Calculated properties

Compound, Space group, Case, Functional, Remark, Isotropic ¹¹⁹Sn hyperfine coupling a [MHz], Axial ¹¹⁹Sn hyperfine coupling b (A∥ = a + 2b) [MHz]
rutile SnO2, P42/mnm, "Y on Sn's site, charge +1, spin 1, about C2v symmetry, nucleus: Sn with 6 O at 2.00 to 2.16 Å, 2.16 Å from the atom with the most spin, mean of 2 alike", HSE06, the isotropic part lacks core polarization, 62.1, 2.35